Calculated properties

[r²SCAN+rVV10] free-standing wurtzite (P6_3mc) ZnO(0001) slab with 6 cation layers, (2×2) cell, F⁻(ads) on the + face, H⁺(ads) on the − face, 1 of each per 36 Å² (remark: not checked against measurements; includes the effect of the field from its faces' net charge): excess stress per surface in the direction of the 6.46 Å cell edge (positive values tensile) = -3.83 N/m, half the slab's total excess 2D stress perpendicular to the 6.46 Å lattice vector (tensile positive) = -3.83 N/m, unsigned excess shear stress τ per film face along the cell's 6.46 Å side = 0.00 N/m